Calculated properties

ScGa₂AlN₄ [Amm2, no. 38], Se_{N} (next to 1 Al, 2 Ga and 1 Sc), 1 out of 16 by r2SCAN+rVV10 → substitution energy 3.35 eV
delta-Pd₂Al₃, Hf_{Al} (6-fold site), 1 out of 27 by MS-PBEl (remark: doubtful: it includes the strain energy of another functional's geometry) → substitution energy 1.00 eV
orthorhombic lead(II) oxide, Re_{Pb}, 1 out of 16 by rVV10 (remark: doubtful) → substitution energy 2.45 eV
Rh₂InSi [P4/mmm, no. 123], Ag_{In}, 1 out of 8 by DFT-PBEsol → substitution energy -0.19 eV